| Formula | System | Theory | Remark | Stable charge state at the VBM of amorphous InGaZn4O7 [e] | Equilibrium charge state at E_F = E_C in a-InGaZn4O7 [e] |
|---|---|---|---|---|---|
| V_O with added H near the a-Al2O3/a-InGaZn4O7 interface | depth in a-InGaZn4O7 = 6.4 Å, relative to interface 1 | TASK | one site in one model; shallow levels aren't counted; the passivant doesn't stay bonded at the defect; includes a wider rearrangement of the stack | 3 | 1 |
| an O vacancy with added N near the interface of amorphous HfO2 on amorphous InGaZn4O7 | 1.8 Å into the amorphous InGaZn4O7 from interface 1 | HSE06 hybrid DFT | one site in one model; shallow levels aren't counted; includes a wider rearrangement of the stack | 4 | -1 |